Calculated properties

Within r2SCAN, BiCu8Ga7O16 (space group P1, No. 1) is found to have an E_f of -1.27 eV/atom.
Within r2SCAN, La3NiIr2 (space group Pnma) is found to have a G-modulus of 17 GPa and an E of 46 GPa.